Simulation summary

We ran ωB97M-V//r2SCAN+rVV10 on the reaction O-H* + Hf(NMe2)4 → O-Hf(NMe2)3* + HNMe2 (Hf(NMe2)4 = tetrakis(dimethylamido)hafnium) at a full inhibitor layer of (dimethylamino)dimethyl(3,3,3-trifluoropropyl)silane (bound by SiMe2(C2H4CF3)(NMe2) + H* → SiC5H10F3* + C2H7N; 1.7 per nm²) on amorphous HfO2 with 6.7×10¹⁴ OH/cm² (1.19 nm² cell) (remark: not checked against measurements; a surface atom is drawn up, over an unknown barrier; one patch of a glass that a learned potential made) and found that its ΔE, separated reactants → adsorbed products is -0.91 eV and its ΔE_r for non-interacting reactants going to non-interacting products is -0.33 eV.

We ran HSE06-D3(BJ)//r2SCAN+rVV10 on the reaction O-H* + Mn(EtCp)2 → O-Mn(EtCp)* + EtCpH (Mn(EtCp)2 = bis(ethylcyclopentadienyl)manganese) on amorphous SiO2 with 4.1×10¹⁴ OH/cm² (1.45 nm² cell) (remark: not checked against measurements; one patch of a glass that a learned potential made; the gas's spin state is unsure; the slab has a lower form) and found that its ΔE, separated reactants → adsorbed products is -1.80 eV, its ΔE_r for non-interacting reactants going to non-interacting products is -0.49 eV and its reaction energy between isolated reactants and isolated products, surface annealed is -0.88 eV.

When the reaction MoO2Cl2 → MoO2Cl* + Cl* at a full inhibitor layer of (dimethylamino)trimethylsilane (bound by SiMe3(NMe2) → SiC3H9* + C2H6N*; 1.2 per nm²), less one molecule per cell, on (110) face of tungsten with a half monolayer of atomic oxygen adsorbed in threefold hollow positions (2×1 periodicity) (1.70 nm² cell) is calculated with rev-vdW-DF2//r2SCAN+rVV10 (remark: not checked against measurements), the ΔE, separated reactants → adsorbed products is -2.27 eV.

We ran ωB97M-V//r2SCAN+rVV10 on the reaction O-H* + MoO2Cl2 → O-MoO2Cl* + HCl at a full inhibitor layer of ethanol (bound by EtOH + OH* → C2H5O* + H2O; 3.4 per nm²), less one molecule per cell, on amorphous MoO3 with 4.1 OH/nm² (model of the native oxide on Mo) (1.46 nm² cell) (remark: not checked against measurements; one patch of a glass that a learned potential made) and found that its ΔE, separated reactants → adsorbed products is -0.34 eV.

We ran rev-vdW-DF2//r2SCAN+rVV10 on the reaction Ru(tmm)(CO)3 → C7H5O3Ru* + H* (by C-H scission, and then H2O leaves to the gas; Ru(tmm)(CO)3 = tricarbonyl(trimethylenemethane)ruthenium) at a full inhibitor layer of butylphosphonic acid (bound by BuPO3H2 → PC4H10O3* + H*; 2.8 per nm²), less one molecule per cell, on wz-CoO(0001) with 5.7 bridging OH nm⁻², as a model of the native oxide on cobalt (1.40 nm² cell) (remark: not checked against measurements; this method nearly closes the oxide's gap) and found that its ΔE, separated reactants → adsorbed products is 0.35 eV and its ΔE_r for non-interacting reactants going to non-interacting products is 1.00 eV.

When the reaction HfCp(NMe2)3 → C11H22HfN3* + H* (by C-H scission; HfCp(NMe2)3 = (cyclopentadienyl)tris(dimethylamido)hafnium) on NiAl(110) (clean surface) (0.92 nm² cell) is calculated with r2SCAN+rVV10 (remark: not checked against measurements), the ΔE_rxn (separated reactants → adsorbed products, surface annealed) is -1.11 eV.

We ran r2SCAN+rVV10 on the reaction HfCl4 → HfCl3* + Cl* at a full inhibitor layer of butyltrihydroxysilane (bound by Si(nBu)(OH)3 → SiC4H11O3* + ½ H2; 5.1 per nm²) on bare (0001) face of ruthenium (1.57 nm² cell) (remark: not checked against measurements; the inhibitors move aside, over an unknown barrier) and found that its ΔE, separated reactants → adsorbed products is -0.74 eV.

When the reaction [C4H9S]* + TiI4 → I* + [C4H9S]TiI3 at a full inhibitor layer of butanethiol (bound by BuSH → C4H9S* + ½ H2; 6.1 per nm²) on bare (111) face of copper (1.48 nm² cell) is calculated with r2SCAN+rVV10 (remark: not checked against measurements; the separated products may be too high), the ΔE_r for non-interacting reactants going to non-interacting products is 0.30 eV.

When the reaction Ru(tmm)(CO)3 → Ru(tmm)(CO)2* + CO (Ru(tmm)(CO)3 = tricarbonyl(trimethylenemethane)ruthenium) at a full inhibitor layer of 1,2-ethanedithiol (bound by ethanedithiol + NH2* → C2H5S2* + NH3; 3.4 per nm²), less one molecule per cell, on amorphous Si3N4 with 4.3 NH2 and 4.3 NH per nm² (1.16 nm² cell) is calculated with ωB97M-V//r2SCAN+rVV10 (remark: not checked against measurements; its edge-sharing tetrahedra may be unusually reactive; one patch of a glass that a learned potential made; the reference layer relaxed to a lower form; the slab has a lower form), the ΔE, separated reactants → adsorbed products is 0.22 eV and the ΔE_r for non-interacting reactants going to non-interacting products is 0.43 eV.

When the reaction SiMe2(NMe2)2 → SiMe2(NMe2)* + NMe2* (with one of the surface's OH pulled off it and onto the Si in the product's settled form, so that the unit has no bond to the surface; SiMe2(NMe2)2 = bis(dimethylamino)dimethylsilane) on amorphous Al2O3 with 7.2×10¹⁴ OH/cm² (1.11 nm² cell) is calculated with ωB97M-V//r2SCAN+rVV10 (remark: not checked against measurements; a product has no bond to the surface, and might desorb; one patch of a glass that a learned potential made; other bonds change too; the slab has a lower form), the ΔE_rxn (separated reactants → adsorbed products, surface annealed) is -1.42 eV.

We ran r2SCAN+rVV10 on the reaction [C4H11O3Si]H* + MoO2Cl2 → [C4H11O3Si]MoO2Cl* + HCl at a full inhibitor layer of butyltrihydroxysilane (bound by Si(nBu)(OH)3 → SiC4H11O3* + ½ H2; 5.2 per nm²) on bare (110) face of molybdenum (1.54 nm² cell) (remark: not checked against measurements; the reference layer relaxed to a lower form) and found that its ΔE_r for non-interacting reactants going to non-interacting products is -0.14 eV.

We ran RPBE//r2SCAN+rVV10 on the reaction SiMe3(NMe2) → C5H14NSi* + H* (by C-H scission; SiMe3(NMe2) = (dimethylamino)trimethylsilane) on bare (110) face of tantalum (1.23 nm² cell) (remark: not checked against measurements) and found that its ΔE_rxn (separated reactants → adsorbed products, surface annealed) is -0.71 eV.

We ran r2SCAN+rVV10 on the reaction Ru(acac)3 → RuC15H21O6* (in which its C bonds to the surface's O; Ru(acac)3 = tris(acetylacetonato)ruthenium) on hydroxylated (-111) surface of monoclinic ZrO2, with 4.5 bridging OH groups per nm² (1.33 nm² cell) (remark: not checked against measurements) and found that its ΔE, separated reactants → adsorbed products is -1.49 eV.

When the reaction HfCpCl3 → HfCl3* + C5H5* (HfCpCl3 = trichloro(cyclopentadienyl)hafnium) on bare Co(0001) (0.84 nm² cell) is calculated with optB88-vdW//r2SCAN+rVV10 (remark: not checked against measurements), the ΔE, separated reactants → adsorbed products is -2.17 eV.

When the reaction Hf(NMe2)4 → C8H23HfN4* + H* (by C-H scission, on the surface's metal atoms; Hf(NMe2)4 = tetrakis(dimethylamido)hafnium) at a full inhibitor layer of 3-hexyne (bound by hexyne → C6H9* + ½ H2; 3.2 per nm²) on pristine cubic TaN(100), distorted (1.54 nm² cell) is calculated with r2SCAN+rVV10 (remark: not checked against measurements; a product has no bond to the surface, and might desorb; its electronic state is in doubt; the ideal slab's distortion is peculiar to this cell), the ΔE, separated reactants → adsorbed products is 0.19 eV.

We ran rev-vdW-DF2//r2SCAN+rVV10 on the reaction Ru(chd)(C6H5)* + H2 → Ru(C6H5)(H2)* + chd (with the co-reactant's H-H bond parted) on Cu2O(100) with 5.6 bridging OH per nm² (a model of copper's native oxide), carrying the product of Ru(C6H6)(chd) → C12H13Ru* + H* (by C-H scission, and then H2O leaves to the gas, taking the surface's OH with it) (1.43 nm² cell) (remark: not checked against measurements; the precursor's own reaction is doubtful) and found that its ΔE, separated reactants → adsorbed products is 0.58 eV, its ΔE_r for non-interacting reactants going to non-interacting products is 1.22 eV and its by-product desorption energy is 0.64 eV.